At the r²SCAN level, the (131) twin boundary of C54 TiSi2 with an interstitial O atom (one solute atom per 0.73 nm², with a the shortest axis and c the longest) (remark: not checked against measurements) shows an E_seg,min (bulk interstitial reference in TiSi2, negative = bound) of -1.13 eV. According to PBEsol, interstitial H at the coincidence interface of C54 TiSi2(001) with Ta-terminated WC-type TaN(0001) (one solute atom per 1.38 nm², matched at 7:19 surface cells, rotated by 4.2°, TaN strained by -1.2% and -1.8%, with a the shortest axis and c the longest) (remark: not checked against measurements; an idealized interface, with no sites tried inside the TaN) has an E_seg,min (bulk interstitial reference in TiSi2, negative = bound) of -0.64 eV.